Within r²SCAN+rVV10, a surface Ru atom (bonded to 9 Ru, and to Si of the adsorbate; level with the adsorbate-free surface's top heavy atom) beside reacted SiMeCl3 (split into CH3Cl2Si (on Ru) and Cl (on Ru)) on adsorbate-free Ru(0001) (adsorbed at an areal density of 0.99/nm²) (remark: other products may be lower) is found to have a min. Ru-Ru bond distance of 2.59 Å, a maximum Ru–Ru bond length of 2.74 Å and a substrate–adsorbate bond distance d(Ru–Si) of 2.30 Å.